DFT results

DFT (r2SCAN) gives ordered Sr0.5Ca0.5Bi3 (space group P4/mmm) a lattice constant a of 4.998 Å and a lattice constant c of 10.09 Å.
DFT (r2SCAN) predicts that the Sc_Nb defect in fergusonite yttrium niobate (space group C2/c) (1 in 4) has a substitution energy of 3.7 eV.